First-principles data

With B2GP-PLYP-D3(BJ)//ωB97X-D3(BJ), we obtain for the gas-phase dissociative ionization e⁻ + V(NtBu)H3 → V(NtBu)H2 + H⁺ + 2 e⁻ (remark: not checked against measurements; spin-contaminated) a thermodynamic energy threshold E_thr at 0 K of 16.57 eV.

Calculations on the ionizing electron–ZrCl4(NH3) collision in the gas phase that yields the ZrCl4 cation, a neutral NH3 fragment and 2 free electrons with CCSD(T)//ωB97X-D3(BJ) (remark: not checked against measurements) yield a thermodynamic energy threshold E_thr at 0 K of 12.34 eV.

With PBE0-D3(BJ)//ωB97X-D3(BJ), we obtain for the gas-phase ion-pair formation e⁻ + Ti(NH2)3(NMe2) → Ti(NH2)3⁻ + NMe2⁺ (rearranged) + e⁻ (remark: not checked against measurements; a ground state's spin is unsure) a thermodynamic energy threshold E_thr at 0 K of 9.17 eV.

Calculations on the gas-phase dissociative electron attachment e⁻ + VCl3(OSiMe3) → VCl2(OSiMe3)⁻ + Cl with r2SCAN-D4//ωB97X-D3(BJ) (remark: not checked against measurements) yield a thermodynamic energy threshold E_thr at 0 K of 1.62 eV.